DFT results

compound, space group, system, functional, remark, result
Fe2Al3Ga, C2, -, CHGNet 0.3.0 (machine-learned potential), without LO-TO splitting, top zone-centre optical mode 373 1/cm
ZnLi2SiS4, #121, -, PET-OMAD-S (machine-learned potential), -, shear modulus (VRH average) 20.95 GPa; modulus of elasticity (Hill average) 54.94 GPa; stiffness matrix element C11 73.82 GPa; stiffness matrix element C12 47.91 GPa; stiffness matrix element C13 33.22 GPa; stiffness matrix element C33 65.13 GPa
zirconium hafnium nitride Zr2HfN, #71, on the lattice of Zr2TiN, r2SCAN, -, ⟨dNN⟩ 2.159 Å; Hf-site bond length averaged over the 2 nearest neighbours 2.041 Å
potassium scandium niobium oxide KSc2NbO6, #146, -, OFR2, -, average volume per atom 12.7 Å³/atom